DFT (r2SCAN) predicts that wurtzite AlN alloyed with Zn and Ti at 16.7% and 16.7% of the cation sites, respectively (unstressed single-domain crystal, disorder represented by a single Al32Zn8Ti8N48 quasirandom cell) (remark: not checked against measurements) has a piezoelectric constant e33 of 1.53 C/m², a piezoelectric constant e31 of -0.51 C/m², a piezoelectric constant e15 of -0.22 C/m² and a piezoelectric constant e31,f of a clamped film of -1.13 C/m².
DFT (r2SCAN) gives wurtzite Al0.67Sc0.33N with Ti on 4.17% of the cation sites and C on 4.17% of the anion sites (unstressed single-domain crystal, disorder represented by a single Al30Sc16Ti2C2N46 quasirandom cell) (remark: not checked against measurements) a piezoelectric constant e33 of 2.58 C/m², a piezoelectric constant e31 of -0.71 C/m², a piezoelectric constant e15 of -0.20 C/m² and a piezoelectric constant e31,f of a clamped film of -2.38 C/m².
DFT (PBEsol) predicts that wurtzite AlN alloyed with Ca and Sn at 8.33% and 8.33% of the cation sites, respectively (unstressed single-domain crystal, disorder represented by a single Al40Ca4Sn4N48 quasirandom cell) (remark: not checked against measurements) has a piezoelectric constant e33 of 1.57 C/m², a piezoelectric constant e31 of -0.65 C/m², a piezoelectric constant e15 of -0.40 C/m² and a piezoelectric constant e31,f of a clamped film of -1.23 C/m².
DFT-LDA gives Ti-alloyed polar Pca2₁ HfO2 with Ti on 12.5% of cation sites ((001) layer strained biaxially by +2%, random alloy modelled by a single Hf28Ti4O64 SQS, no domain walls, long axis as 1 and polarization direction as 3, fluorite taken as the nonpolar reference) (remark: not checked against measurements) a piezoelectric constant e33 of -2.75 C/m², a piezoelectric constant e31 of -4.33 C/m², a piezoelectric constant e32 of -2.71 C/m², a piezoelectric constant e15 of -0.70 C/m² and a piezoelectric constant e24 of 0.45 C/m².
DFT (PBEsol) gives polar o-Hf0.5Zr0.5O2 with 6.25% of the cations replaced by La and 1.56% of the O sites left vacant as compensation ((111) layer strained biaxially by +3%, random alloy modelled by a single Hf15Zr15La2O63 SQS, no domain walls, long axis as 1 and polarization direction as 3, fluorite taken as the nonpolar reference) (remark: not checked against measurements) a piezoelectric constant e33 of -2.67 C/m², a piezoelectric constant e31 of -4.59 C/m², a piezoelectric constant e32 of -3.75 C/m², a piezoelectric constant e15 of -0.53 C/m² and a piezoelectric constant e24 of 0.79 C/m².
DFT (PBEsol) predicts that wurtzite AlN alloyed with B and La at 8.33% and 8.33% of the cation sites, respectively (unstressed single-domain crystal, disorder represented by a single Al40B4La4N48 quasirandom cell) (remark: not checked against measurements) has a piezoelectric constant e33 of 1.75 C/m², a piezoelectric constant e31 of -0.52 C/m², a piezoelectric constant e15 of -0.49 C/m² and a piezoelectric constant e31,f of a clamped film of -1.18 C/m².
DFT (PBEsol) gives polar orthorhombic (Pca21) ZrO2 with Sr on 3.12% of the cation sites and compensating vacancies on 1.56% of the O sites ((111) film at +1% biaxial strain, one quasi-random Zr31SrO63 cell, single domain, axis 1 the long one and 3 along the polarization as counted from fluorite) (remark: not checked against measurements) a piezoelectric constant e33 of -1.35 C/m², a piezoelectric constant e31 of -1.62 C/m², a piezoelectric constant e32 of -1.84 C/m², a piezoelectric constant e15 of -0.31 C/m² and a piezoelectric constant e24 of 0.70 C/m².
DFT-LDA gives polar orthorhombic (Pca21) Hf0.5Zr0.5O2 with Ti on 25% of the cation sites (stress-free, one quasi-random Hf12Zr12Ti8O64 cell, single domain, axis 1 the long one and 3 along the polarization as counted from fluorite) (remark: not checked against measurements) a piezoelectric constant e33 of -1.88 C/m², a piezoelectric constant e31 of -2.63 C/m², a piezoelectric constant e32 of -2.19 C/m², a piezoelectric constant e15 of -0.55 C/m² and a piezoelectric constant e24 of 0.98 C/m².
DFT (r2SCAN) predicts that wurtzite Zn0.67Mg0.33O with tin substituted on 2.08% of cation sites and a compensating cation-vacancy concentration of 2.08% of cation sites (unstressed single-domain crystal, disorder represented by a single Zn30Mg16SnO48 quasirandom cell) (remark: not checked against measurements; linear only in small strains; functionals disagree widely) has a piezoelectric constant e33 of 1.91 C/m².
DFT (PBEsol) predicts that Ti-alloyed polar Pca2₁ Hf0.5Zr0.5O2 with Ti on 12.5% of cation sites ((111) layer strained biaxially by 0%, random alloy modelled by a single Hf14Zr14Ti4O64 SQS, no domain walls, long axis as 1 and polarization direction as 3, fluorite taken as the nonpolar reference) (remark: not checked against measurements) has a piezoelectric constant e33 of -2.08 C/m², a piezoelectric constant e31 of -3.24 C/m², a piezoelectric constant e32 of -2.40 C/m², a piezoelectric constant e15 of -0.54 C/m² and a piezoelectric constant e24 of 0.75 C/m².
DFT (PBEsol) gives Hf0.5Zr0.5O2 in space group Pca2₁ (No. 29) ((011) layer strained biaxially by -3%, random alloy modelled by a single Hf16Zr16O64 SQS, no domain walls, long axis as 1 and polarization direction as 3, fluorite taken as the nonpolar reference) (remark: not checked against measurements) a piezoelectric constant e33 of -1.73 C/m², a piezoelectric constant e31 of -0.71 C/m², a piezoelectric constant e32 of -1.35 C/m², a piezoelectric constant e15 of 0.05 C/m² and a piezoelectric constant e24 of 1.06 C/m².
hybrid DFT (HSE06) gives wurtzite GaN with Ca on 4.17% of the cation sites and Hf on 4.17% of the cation sites (stress-free, one quasi-random Ga44Ca2Hf2N48 cell, single domain) (remark: not checked against measurements) a piezoelectric constant e33 of 0.97 C/m², a piezoelectric constant e31 of -0.44 C/m², a piezoelectric constant e15 of -0.29 C/m² and a piezoelectric constant e31,f of a clamped film of -0.73 C/m².
hybrid DFT (HSE06) predicts that wurtzite AlN alloyed with Zn and Hf at 16.7% and 16.7% of the cation sites, respectively (unstressed single-domain crystal, disorder represented by a single Al32Zn8Hf8N48 quasirandom cell) (remark: not checked against measurements) has a piezoelectric constant e33 of 2.11 C/m², a piezoelectric constant e31 of -0.64 C/m², a piezoelectric constant e15 of -0.29 C/m² and a piezoelectric constant e31,f of a clamped film of -1.63 C/m².
hybrid DFT (HSE06) gives polar o-ZrO2 with 6.25% of the cations replaced by K and 4.69% of the O sites left vacant as compensation (zero external stress, one Zr30K2O61 SQS supercell, one domain, index 1 for the long axis and 3 for the polar axis, pointing along P relative to fluorite) (remark: not checked against measurements; a more distorted form of the stress-free polar phase is lower) a piezoelectric constant e33 of -0.99 C/m², a piezoelectric constant e31 of -1.53 C/m², a piezoelectric constant e32 of -1.83 C/m², a piezoelectric constant e15 of -0.29 C/m² and a piezoelectric constant e24 of 0.44 C/m².
hybrid DFT (HSE06) gives Lu,Ta-codoped polar orthorhombic HfO2 (Pca2₁) with 6.25% Lu and 6.25% Ta on the cation sites (zero external stress, one Hf28Lu2Ta2O64 SQS supercell, one domain, index 1 for the long axis and 3 for the polar axis, pointing along P relative to fluorite) (remark: not checked against measurements) a piezoelectric constant e33 of -1.29 C/m², a piezoelectric constant e31 of -1.95 C/m², a piezoelectric constant e32 of -1.41 C/m², a piezoelectric constant e15 of -0.31 C/m² and a piezoelectric constant e24 of 0.56 C/m².
DFT (r2SCAN) gives wurtzite AlN with Zn on 8.33% of the cation sites and Si on 8.33% of the cation sites ((0001) film at +3% biaxial strain, one quasi-random Al40Zn4Si4N48 cell, single domain) (remark: not checked against measurements) a piezoelectric constant e33 of 1.96 C/m², a piezoelectric constant e31 of -0.36 C/m², a piezoelectric constant e15 of -0.10 C/m² and a piezoelectric constant e31,f of a clamped film of -1.03 C/m².